With DFT-r2SCAN, we obtain for monoclinic MgZnO₂ (Cm) an a of 5.636 Å, a b-axis lattice constant of 9.759 Å and a unit cell dimension c of 5.162 Å.
With DFT-PBE, we obtain for B substituting for C (site 2 of 2) in Si2CGe (P3m1) (25% B) an a of 3.483 Å, a unit cell dimension c of 12.07 Å, an average distance from the impurity site to the 4 nearest atoms of 2.042 Å and a change in average atomic volume of 1.552 %.
With DFT-PBEsol, we obtain for rhombohedral InAlO₃ (R3c) an a of 5.150 Å, a unit cell dimension c of 13.34 Å, a calculated density of 6.172 g/cm³, a mean nearest-neighbor separation of 1.935 Å and an average distance from In to its 6 nearest neighbors of 2.195 Å.
With DFT-r2SCAN, we obtain for copper replacing palladium (CuPd) in trigonal PdCo₂Si₆ (P3̄m1) (substitution level 1/4) an a of 3.823 Å, a unit cell dimension c of 9.484 Å, an average distance from the impurity site to the 8 nearest atoms of 2.385 Å and a change in average atomic volume of -1.316 %.
Calculations on Mg14MoGa (Amm2) with DFT-PBEsol yield an a of 10.07 Å, a b-axis lattice constant of 6.112 Å and a unit cell dimension c of 10.76 Å.
With PBE+D3(BJ), we obtain for hexagonal AlBNP (P6̄m2) an a of 3.163 Å, a unit cell dimension c of 6.489 Å, a calculated density of 2.445 g/cm³, a mean nearest-neighbor separation of 1.826 Å and an average distance from P to its 3 nearest neighbors of 1.826 Å.
With PBE+D3(BJ), we obtain for Ge substituting for Sb in BiSbSeTe2 (R3m) (14.3% Ge) an a of 4.219 Å, a unit cell dimension c of 29.59 Å, an average distance from the impurity site to the 6 nearest atoms of 2.989 Å and a change in average atomic volume of -0.855 %.
Calculations on As substituting for Sn in Nb4Co4Sn3Pb (P-43m) (1 in 6) with DFT-PBEsol yield an a of 5.883 Å, an average distance from the impurity site to the 4 nearest atoms of 2.443 Å and a change in average atomic volume of -1.507 %.